Calculated properties

1. V3BrF7 (P4_2/mmc, No. 131): a test of r2SCAN+U's magnetic order (no splitting calculated) (remark: not an altermagnet) HSE06-calculated average altermagnetic (AM) splitting of opposite-spin bands 0.000 eV
2. Re3Fe4Pd (P-6m2), (10-11) surface: r²SCAN surface formation energy 2.62 J/m^2
3. LaAl3Te6 (Cc): r2SCAN+rVV10 density 4.89 g/cc, energy of cohesion 3.88 eV per atom
4. MgCrF6 (R-3, No. 148), reaction: release_F2: the RPA on a reaction (on r2SCAN's orbitals) energy required to liberate one F2 molecule at the RPA level 1.53 eV per molecule
5. CaSn2 (R-3m, No. 166): r²SCAN bulk modulus K 41 GPa
6. NiCu2GeAs3 (Pc, No. 7), NSP calculation: r2SCAN+rVV10 V/N 15.5 Å3/atom
7. Cs10CrAs14O4I2 (P1, No. 1), (1-10) facet, NSP calculation: r2SCAN+rVV10 surface formation energy 0.19 J/m^2
8. Zr3Re3Si2B (P-62m): r²SCAN shear modulus of elasticity 131 GPa, elastic modulus 329 GPa
9. TlFeO(CO3) (Pbcm, No. 57): r2SCAN+U calculated VBM–CBM gap 2.56 eV
10. ordered Mn4In0.5Ga0.5 (I4/mmm, No. 139): r²SCAN maximum local magnetic moment 3.86 μ_B, magnetization 0.02 T, absolute spin polarisation at the Fermi level 11 %
11. Zr3O (P6_322, No. 182): r²SCAN density 6.70 g/cc, E_compound − E_competing phases 7 meV atom⁻¹, energy of cohesion 6.49 eV per atom, DOS at EF 0.69 per eV per atom
12. VCu2Zn (Imm2, No. 44): r²SCAN V/N 12.4 Å3/atom
13. AgSiTe2 (P21/c): r2SCAN+rVV10 V/N 30.8 Å3/atom
14. MnPoO3 (Pnma), transition: Néel: HSE06 fit to orders, Monte Carlo T_N from exchange constants fitted to HSE06 energies of spin configurations 79 K
15. Ti3Ag2Ge3 (C2/m, No. 12): r²SCAN density 7.31 g/cc, E_compound − E_competing phases 54 meV atom⁻¹, energy of cohesion 4.37 eV per atom, DOS at EF 0.45 per eV per atom
16. MnSeO3 (Pnma, No. 62): r2SCAN+U+rVV10 heat of formation -1.44 eV per atom; vs measured: MnSeO3 (amorphous): formation enthalpy = -165.9 kcal/mol (298 K, solution calorimetry)
17. Ir3BSb (P-1, No. 2): r2SCAN+rVV10 density 15.15 g/cc, E_compound − E_competing phases 115 meV atom⁻¹, energy of cohesion 6.51 eV per atom, DOS at EF 0.46 per eV per atom
18. VSe2 (Pa-3, No. 205): r2SCAN+D4 calculated Eg (direct) 0.68 eV
19. Li2NbO3 (R-3c, No. 167): r²SCAN net magnetization 0.17 μ_B/atom
20. Ni2Ti3N3 (I4/mmm, No. 139): PBEsol density 6.42 g/cc, E_compound − E_competing phases 84 meV atom⁻¹, DOS at EF 0.75 per eV per atom
21. Sn3GeTe4 (R3m): r2SCAN+rVV10 density 6.25 g/cc, E_compound − E_competing phases 19 meV atom⁻¹, energy of cohesion 3.27 eV per atom
22. TmSb (Fm-3m): r²SCAN shear modulus of elasticity 43.8 GPa, elastic modulus 108 GPa
23. GdNi2O4 (Fd-3m, No. 227): r²SCAN maximum local magnetic moment 6.81 μ_B, magnetization 1.43 T, absolute spin polarisation at the Fermi level 100 %, FM stabilisation energy against the most favourable competing order 10 meV per magnetic atom
24. TiMo2Be9 (R-3m): r²SCAN density 4.52 g/cc, E_compound − E_competing phases -11 meV atom⁻¹, energy of cohesion 4.46 eV per atom, DOS at EF 0.12 per eV per atom